According to phonons alone in PBEsol, with the spins held in order, at 300 K, C15 ScFe2 has an electron MFP for e-ph scattering ℓe-ph(300 K) of 7.2 nm and a ρph(300 K) of 20.83 μΩ cm.